ZrO₂ with the monoclinic P21/c structure and 6.25% cationic substitution by Ce, in-plane lattice fixed to the polar phase's (001) plane at -2% biaxial strain, most stable orientation of this phase, one Zr₃₀Ce₂O₆₄ special quasirandom structure; r²SCAN (remark: not checked against measurements); direction-averaged clamped-strain static permittivity: 20.0; static εzz at fixed strain, z along the film normal, the long axis along z and the twofold axis normal to z: 17.1; average high-frequency dielectric constant ε∞: 4.99; smallest principal component of the clamped static dielectric tensor: 16.8; intermediate principal value of the clamped static dielectric tensor: 21.1; maximum principal value of the clamped static dielectric tensor (constant strain): 22.1
the reaction RhF* → Rh* + F* on Rh(111) precovered with 9.9 AlF per nm², 1.01 nm² cell; rev-vdW-DF2 (remark: this method puts whole depositions too far uphill; the layer rearranges into a higher form than its reference, and a lower one may exist; an adsorbed state may be short-lived); ΔE_rxn (species adsorbed separately): 0.88 eV
non-crystalline In-Zn oxide of metal composition In:Zn = 2:1, Zn atom (bonded to 4 O; 3.45 Å from the defect) at an O vacancy (charge +2; the missing O was bonded to 3 In; nearest metals In at 2.2 Å, In at 2.4 Å, In at 2.6 Å, In at 3.2 Å and Zn at 3.3 Å); r²SCAN (remark: such values missed their lab check; a learned potential made the glass); ⁶⁷Zn C_Q: 26.7 MHz; quadrupolar asymmetry: 0.63
gaseous bis(dimethylamino)dimethylsilane (SiMe2(NMe2)2), C atom (bonded to 3 H and Si; one of 2 alike), isolated molecule; RPBE ΔSCF on r2SCAN+rVV10 geometries; binding energy Eb of the carbon 1s level with respect to the vacuum level on a scale anchored to one measured peak: 289.55 eV; C 1s binding energy shift relative to C bonded to 4 H in gas-phase CH₄: -1.29 eV